Computed values

[HSE] Li3NbS4 (P-43m, No. 215), temperature: 300: lattice thermal conductivity along c at 300 K by the Boltzmann equation in HSE06 = 2.15 W/(m K)
[HSE] CdSnF6 (R-3), temperature: 300: lattice thermal conductivity along c at 300 K by the Boltzmann equation in HSE06 = 1.47 W/(m K)
[HSE] n = 2 Ruddlesden–Popper O7Sr3Ti2, temperature: 300: lattice thermal conductivity along c at 300 K by the Boltzmann equation in HSE06 = 2.62 W/(m K)
[HSE] Al4BeCl2Na8O24Si7 (P-4, No. 81), temperature: 300: lattice thermal conductivity along c at 300 K by the Boltzmann equation in HSE06 = 3.83 W/(m K)
[HSE] HgMgO2 (R-3m, No. 166), temperature: 300: lattice thermal conductivity along c at 300 K by the Boltzmann equation in HSE06 = 25.85 W/(m K)
[HSE] CuBe2GaS4 (I-42m), temperature: 300: lattice thermal conductivity along c at 300 K by the Boltzmann equation in HSE06 = 17.08 W/(m K)
[HSE] chalcopyrite silver aluminum selenide, temperature: 300: lattice thermal conductivity along c at 300 K by the Boltzmann equation in HSE06 = 1.02 W/(m K)
[HSE] Cu2SiO3 (Cmc21), temperature: 300: lattice thermal conductivity along c at 300 K by the Boltzmann equation in HSE06 = 3.29 W/(m K)
[HSE] chalcopyrite magnesium silicon arsenide, temperature: 300: lattice thermal conductivity along c at 300 K by the Boltzmann equation in HSE06 = 19.94 W/(m K)
[HSE] Zn2TaN3 (Cmc21), temperature: 300: lattice thermal conductivity along c at 300 K by the Boltzmann equation in HSE06 = 24.01 W/(m K)
[HSE] Al4GaSb5 (Imm2, No. 44), temperature: 300: lattice thermal conductivity along c at 300 K by the Boltzmann equation in HSE06 = 38.40 W/(m K)
[HSE] La2O7Pd2 (Fd-3m, No. 227), temperature: 300: lattice thermal conductivity along c at 300 K by the Boltzmann equation in HSE06 = 9.12 W/(m K)
[HSE] Cu2ZnSnTe2Se2 (C2), temperature: 300: lattice thermal conductivity along c at 300 K by the Boltzmann equation in HSE06 = 5.59 W/(m K)
[HSE] AsIn4Sb3 (I-42m, No. 121), temperature: 300: lattice thermal conductivity along c at 300 K by the Boltzmann equation in HSE06 = 12.16 W/(m K)
[HSE] O6Si2Zr (C2/c, No. 15), temperature: 300: lattice thermal conductivity along c at 300 K by the Boltzmann equation in HSE06 = 3.26 W/(m K)
[HSE] Au2BaGeSe4 (I222, No. 23), temperature: 300: lattice thermal conductivity along c at 300 K by the Boltzmann equation in HSE06 = 0.60 W/(m K)